Calculated properties

According to RPBE, Si on Ge's site in diamond-cubic Ge in Fd-3m (at the measured lattice, charge 0, Td symmetry) has a mean Si–Ge distance over 4 neighbors of the defect Si atom in a 64-site cell with one k-point of 2.403 Å.